Simulation summary

Task: estimate the DFT code (PBEsol) result for GaN: GaN with 3 N removed, in charge state +2, structure 43e512.
Answer: energy from the start -0.25 eV

Q: What does r²SCAN give for Ta4Si5As3 (No. 99)?
A: The net magnetic moment is 0.0 μB/atom.

Task: estimate the GGA-PBE result for the (211) surface of Th3Sn (Pm-3n).
Answer: work function 3.3 eV

Q: What does DD-r²SCANH with spin-orbit coupling give for TaNaO2 (No. 194)?
A: The calculated band gap is 2.6 eV.

Task: estimate the r²SCAN+rVV10 result for the (103) face of Rh2CaSi2 (No. 139).
Answer: surface energy 1.7 J/m2

Q: What does r²SCAN+rVV10 give for the (0001) face of Hf2N2Te (No. 164)?
A: The work function is 5.0 eV.

Q: What does VASP (PBE) give for 10 um 2H-GaP with 6E15/cm3 doping (remark: an upper limit)?
A: The log10 of the tunnelling current at breakdown is -20 A/cm².

Q: What does r²SCAN give for SiC: 4H-SiC with 2 C added and 1 Si removed, structure cca0ca?
A: The energy from the start is -4.04 eV.

Task: estimate the HSE06 result for chalcopyrite Ga2SbAs.
Answer: calculated least direct gap 1.07 eV
Experimentally, GaAs0.5Sb0.5 (alloy, F-43m) has a band gap of 0.81 eV.

Q: What does the study of a defect (r²SCAN, against HSE06's band edges) give for H in an interstitial position in LiAs (No. 14)?
A: The defect's formation energy in mid-gap, under the growth that favours it is 1.56 eV and the formation energy of interstitial H⁺ at the valence-band top is 1.07 eV.

Q: What does r²SCAN+rVV10 give for Nb2CSe2 (No. 164)?
A: The volume is 17 Å³/atom.

Task: estimate the PET-MAD, on structures that it relaxed and DFT didn't result for the (11-21) face of In3Ag2PdY3 (No. 189) (remark: on the YAg side of (11−21), nearest to In and Y).
Answer: energy of N2's fragments side by side by a learned potential, which relaxed the structures -1.76 eV